compound	symmetry	functional	remark	energy of mixing ΔE_mix (reference states: VSe2H and VS2H, both in space group R3m) [meV atom⁻¹]
VSeSH	Pm	LDA	doubtful: it includes the strain energy of another functional's geometry	-1.534